cubic zinc-blende Al<sub>0.83</sub>Sc<sub>0.17</sub>N with 2.08% of the cations substituted by In (unstressed, disorder represented by a single Al<sub>39</sub>Sc<sub>8</sub>InN<sub>48</sub> quasirandom cell) was studied in HSE06 on r2SCAN+rVV10 geometries (remark: not checked against measurements), where its VBO vs. wurtzite phase, anion-site alignment equals -0.13 eV and its CBM relative to wurtzite CBM (aligned at the anions) equals -0.94 eV.
AlN with dual cation substitution by Zn (12.5%) and Si (12.5%) in the layered-hexagonal (h-BN-type) phase, layers held planar (unstressed, disorder represented by a single Al<sub>36</sub>Zn<sub>6</sub>Si<sub>6</sub>N<sub>48</sub> quasirandom cell) was studied in HSE06 on r2SCAN+rVV10 geometries (remark: not checked against measurements), where its VBO vs. wurtzite phase, anion-site alignment equals 0.91 eV and its CBM relative to wurtzite CBM (aligned at the anions) equals 0.31 eV.
Within HSE06 on r2SCAN+rVV10 geometries, In-doped rocksalt AlN with 25% of the cation sites substituted (unstressed, disorder represented by a single Al<sub>36</sub>In<sub>12</sub>N<sub>48</sub> quasirandom cell) (remark: not checked against measurements) is found to have a VBO vs. wurtzite phase, anion-site alignment of -0.22 eV and a CBM relative to wurtzite CBM (aligned at the anions) of 1.53 eV.
Within HSE06 on r2SCAN+rVV10 geometries, cubic zinc-blende GaN with 4.17% of the cations substituted by Nd (unstressed, disorder represented by a single Ga<sub>46</sub>Nd<sub>2</sub>N<sub>48</sub> quasirandom cell) (remark: not checked against measurements; 4f levels left out) is found to have a VBO vs. wurtzite phase, anion-site alignment of 0.00 eV and a CBM relative to wurtzite CBM (aligned at the anions) of -0.17 eV.
cubic zinc-blende Al<sub>0.75</sub>Sc<sub>0.25</sub>N with 4.17% of the cations substituted by B (unstressed, disorder represented by a single Al<sub>34</sub>Sc<sub>12</sub>B<sub>2</sub>N<sub>48</sub> quasirandom cell) was studied in HSE06 on r2SCAN+rVV10 geometries (remark: not checked against measurements), where its VBO vs. wurtzite phase, anion-site alignment equals -0.06 eV and its CBM relative to wurtzite CBM (aligned at the anions) equals -0.71 eV.
Within HSE06 on r2SCAN+rVV10 geometries, (Zn, O)-codoped rock-salt Al<sub>0.75</sub>Sc<sub>0.25</sub>N with 8.33% of the cations replaced by Zn and 8.33% of the anions by O (unstressed, disorder represented by a single Al<sub>32</sub>Sc<sub>12</sub>Zn<sub>4</sub>N<sub>44</sub>O<sub>4</sub> quasirandom cell) (remark: not checked against measurements) is found to have a VBO vs. wurtzite phase, anion-site alignment of 0.76 eV and a CBM relative to wurtzite CBM (aligned at the anions) of -0.47 eV.
Within HSE06 on r2SCAN+rVV10 geometries, layered hexagonal (held flat) GaN with Y on 4.17% of the cation sites (stress-free, one quasi-random Ga46Y2N48 cell) (remark: not checked against measurements) is found to have a VBO vs. wurtzite phase, anion-site alignment of 0.58 eV and a CBM relative to wurtzite CBM (aligned at the anions) of -0.04 eV.
Within HSE06 on r2SCAN+rVV10 geometries, NaCl-type AlN with 4.17% Li and 4.17% V substitution on the cation sublattice (unstressed, disorder represented by a single Al<sub>44</sub>Li<sub>2</sub>V<sub>2</sub>N<sub>48</sub> quasirandom cell) (remark: not checked against measurements) is found to have a VBO vs. wurtzite phase, anion-site alignment of 0.24 eV and a CBM relative to wurtzite CBM (aligned at the anions) of -0.48 eV.
Within HSE06 on r2SCAN+rVV10 geometries, AlN, layered hexagonal, buckling suppressed by constraint, Cr dopant on 25% of cation sites (unstressed, disorder represented by a single Al<sub>36</sub>Cr<sub>12</sub>N<sub>48</sub> quasirandom cell) (remark: not checked against measurements; an electronic state is unsure) is found to have a VBO vs. wurtzite phase, anion-site alignment of -0.55 eV and a CBM relative to wurtzite CBM (aligned at the anions) of 0.23 eV.
Within HSE06 on r2SCAN+rVV10 geometries, cubic zinc-blende AlN with 41.7% of the cations substituted by Gd (unstressed, disorder represented by a single Al<sub>28</sub>Gd<sub>20</sub>N<sub>48</sub> quasirandom cell) (remark: not checked against measurements; 4f levels left out) is found to have a VBO vs. wurtzite phase, anion-site alignment of 0.07 eV and a CBM relative to wurtzite CBM (aligned at the anions) of -0.19 eV.
Sc-doped rocksalt GaN with 33.3% of the cation sites substituted (unstressed, disorder represented by a single Ga<sub>32</sub>Sc<sub>16</sub>N<sub>48</sub> quasirandom cell) was studied in HSE06 on r2SCAN+rVV10 geometries (remark: not checked against measurements), where its VBO vs. wurtzite phase, anion-site alignment equals 0.66 eV and its CBM relative to wurtzite CBM (aligned at the anions) equals -0.08 eV.
Within HSE06 on r2SCAN+rVV10 geometries, Si-doped layered hexagonal GaN with charge-compensating cation vacancies (Si on 6.25%, vacancies on 2.08% of cation sites), layers held flat (unstressed, disorder represented by a single Ga<sub>44</sub>Si<sub>3</sub>N<sub>48</sub> quasirandom cell) (remark: not checked against measurements) is found to have a VBO vs. wurtzite phase, anion-site alignment of -0.42 eV and a CBM relative to wurtzite CBM (aligned at the anions) of -0.05 eV.
Within HSE06 on r2SCAN+rVV10 geometries, Dy-doped rocksalt AlN with 8.33% of the cation sites substituted (unstressed, disorder represented by a single Al<sub>44</sub>Dy<sub>4</sub>N<sub>48</sub> quasirandom cell) (remark: not checked against measurements; 4f levels left out) is found to have a VBO vs. wurtzite phase, anion-site alignment of 0.73 eV and a CBM relative to wurtzite CBM (aligned at the anions) of -0.20 eV.
NaCl-type AlN with 33.3% Mg and 16.7% V substitution on the cation sublattice (unstressed, disorder represented by a single Al<sub>24</sub>Mg<sub>16</sub>V<sub>8</sub>N<sub>48</sub> quasirandom cell) was studied in HSE06 on r2SCAN+rVV10 geometries (remark: not checked against measurements), where its VBO vs. wurtzite phase, anion-site alignment equals -0.27 eV and its CBM relative to wurtzite CBM (aligned at the anions) equals -0.10 eV.
AlN, layered hexagonal structure, planar layers (constrained) (under no external stress) was studied in HSE06 on r2SCAN+rVV10 geometries (remark: not checked against measurements), where its VBO vs. wurtzite phase, anion-site alignment equals 1.19 eV and its CBM relative to wurtzite CBM (aligned at the anions) equals 0.33 eV.
Mg-doped rocksalt Al<sub>0.67</sub>Sc<sub>0.33</sub>N with 12.5% cation substitution and charge-compensating vacancies on 4.17% of the nitrogen sites (unstressed, disorder represented by a single Al<sub>26</sub>Sc<sub>16</sub>Mg<sub>6</sub>N<sub>46</sub> quasirandom cell) was studied in HSE06 on r2SCAN+rVV10 geometries (remark: not checked against measurements), where its VBO vs. wurtzite phase, anion-site alignment equals 0.60 eV and its CBM relative to wurtzite CBM (aligned at the anions) equals 0.25 eV.
Within HSE06 on r2SCAN+rVV10 geometries, B3-type GaN with cation-site occupancies of 16.7% Mg and 16.7% Zr (unstressed, disorder represented by a single Ga<sub>32</sub>Mg<sub>8</sub>Zr<sub>8</sub>N<sub>48</sub> quasirandom cell) (remark: not checked against measurements) is found to have a VBO vs. wurtzite phase, anion-site alignment of -0.30 eV and a CBM relative to wurtzite CBM (aligned at the anions) of -0.09 eV.
Within HSE06 on r2SCAN+rVV10 geometries, rock salt AlN with Zn on 25% of the cation sites and Si on 25% of the cation sites (stress-free, one quasi-random Al24Zn12Si12N48 cell) (remark: not checked against measurements) is found to have a VBO vs. wurtzite phase, anion-site alignment of -0.19 eV and a CBM relative to wurtzite CBM (aligned at the anions) of 0.02 eV.
Ga<sub>0.75</sub>Sc<sub>0.25</sub>N, layered hexagonal, buckling suppressed by constraint, In dopant on 2.08% of cation sites (unstressed, disorder represented by a single Ga<sub>35</sub>Sc<sub>12</sub>InN<sub>48</sub> quasirandom cell) was studied in HSE06 on r2SCAN+rVV10 geometries (remark: not checked against measurements), where its VBO vs. wurtzite phase, anion-site alignment equals 0.80 eV and its CBM relative to wurtzite CBM (aligned at the anions) equals -0.01 eV.
Within HSE06 on r2SCAN+rVV10 geometries, Sc-doped rocksalt GaN with 12.5% of the cation sites substituted (unstressed, disorder represented by a single Ga<sub>42</sub>Sc<sub>6</sub>N<sub>48</sub> quasirandom cell) (remark: not checked against measurements) is found to have a VBO vs. wurtzite phase, anion-site alignment of 0.44 eV and a CBM relative to wurtzite CBM (aligned at the anions) of -0.64 eV.
zinc blende AlN with Ga on 8.33% of the cation sites (stress-free, one quasi-random Al44Ga4N48 cell) was studied in HSE06 on r2SCAN+rVV10 geometries (remark: not checked against measurements), where its VBO vs. wurtzite phase, anion-site alignment equals -0.14 eV and its CBM relative to wurtzite CBM (aligned at the anions) equals -1.01 eV.
Within HSE06 on r2SCAN+rVV10 geometries, GaN, layered hexagonal, buckling suppressed by constraint, B dopant on 16.7% of cation sites (unstressed, disorder represented by a single Ga<sub>40</sub>B<sub>8</sub>N<sub>48</sub> quasirandom cell) (remark: not checked against measurements) is found to have a VBO vs. wurtzite phase, anion-site alignment of 0.26 eV and a CBM relative to wurtzite CBM (aligned at the anions) of -0.40 eV.
Within HSE06 on r2SCAN+rVV10 geometries, Al-doped rocksalt Ga<sub>0.75</sub>Sc<sub>0.25</sub>N with 33.3% of the cation sites substituted (unstressed, disorder represented by a single Ga<sub>20</sub>Al<sub>16</sub>Sc<sub>12</sub>N<sub>48</sub> quasirandom cell) (remark: not checked against measurements) is found to have a VBO vs. wurtzite phase, anion-site alignment of 0.73 eV and a CBM relative to wurtzite CBM (aligned at the anions) of -0.24 eV.
zinc blende AlN with Mg on 4.17% of the cation sites and Si on 4.17% of the cation sites (stress-free, one quasi-random Al44Mg2Si2N48 cell) was studied in HSE06 on r2SCAN+rVV10 geometries (remark: not checked against measurements), where its VBO vs. wurtzite phase, anion-site alignment equals 0.57 eV and its CBM relative to wurtzite CBM (aligned at the anions) equals -1.23 eV.